WSSe (Cm, #8); PBE+D3(BJ) (remark: doubtful); conduction-band effective mass 0.51 m₀